Computed values

## diffusion of Rh atoms in bulk Rh
rev-vdW-DF2 results
remark: the same calculation in r2SCAN missed its lab check
migration barrier of the Rh vacancy: 1.88 eV
migration barrier of the Rh self-interstitial: 0.22 eV

## Rh self-diffusion along the coincidence interface of Rh(111) with O-terminated α-quartz SiO2(0001), coincidence-site match of 13:4 surface cells, θ = 13.9°, SiO₂ strain -1.5%, -1.5%
GGA-PBEsol results
remark: the same calculation in r2SCAN missed its lab check; an idealized interface
diffusion barrier of the Rh vacancy along [1̄01]: 1.98 eV
diffusion barrier of the Rh vacancy along [12̄1]: 1.98 eV

## Rh self-diffusion along the coincidence interface of Rh(111) with two sheets of graphene, matched at 13:16 surface cells, rotated by 13.9°, graphene strained by -1.6% and -1.6%
RPBE+D4 results
remark: the same calculation in r2SCAN missed its lab check; an idealized interface; its dispersion energy is unsure
diffusion barrier of the Rh vacancy along [1̄01]: 1.42 eV
diffusion barrier of the Rh vacancy along [12̄1]: 1.42 eV
Em of the Rh self-interstitial along [1̄01]: 0.61 eV
Em of the Rh self-interstitial along [12̄1]: 0.61 eV

## Rh self-diffusion along the coincidence interface of Rh(111) with TiN(001), coincidence-site match of 16:11 surface cells, θ = 4.3°, TiN strain 2.4%, -0.8%
r²SCAN results
remark: this method missed its lab check; an idealized interface
diffusion barrier of the Rh vacancy along [1̄01]: 0.98 eV
diffusion barrier of the Rh vacancy along [12̄1]: 0.98 eV
Em of the Rh self-interstitial along [1̄01]: 0.81 eV
Em of the Rh self-interstitial along [12̄1]: 0.81 eV

## Rh self-diffusion along the coincidence interface of Rh(111) with β-Si3N4(0001), matched at 25:3 surface cells, rotated by 30°, Si3N4 strained by 2% and 2%
GGA-PBEsol results
remark: the same calculation in r2SCAN missed its lab check; an idealized interface
diffusion barrier of the Rh vacancy along [1̄01]: 1.34 eV
diffusion barrier of the Rh vacancy along [12̄1]: 1.34 eV
Em of the Rh self-interstitial along [1̄01]: 2.46 eV
Em of the Rh self-interstitial along [12̄1]: 2.46 eV

## Rh self-diffusion along the coincidence interface of Rh(111) with Ta-terminated WC-type TaN(0001), coincidence-site match of 16:13 surface cells, θ = 13.9°, TaN strain 1.5%, 1.5%
RPBE results
remark: the same calculation in r2SCAN missed its lab check; an idealized interface
diffusion barrier of the Rh vacancy along [1̄01]: 1.26 eV
diffusion barrier of the Rh vacancy along [12̄1]: 1.26 eV
Em of the Rh self-interstitial along [1̄01]: 0.87 eV
Em of the Rh self-interstitial along [12̄1]: 0.87 eV